Calculated properties

Formula	Symmetry	Case	Functional	Volume [Å³ per atom]
HfTaNbC3	Imm2	-0.5% uniaxial strain along [100]	r2SCAN meta-GGA	12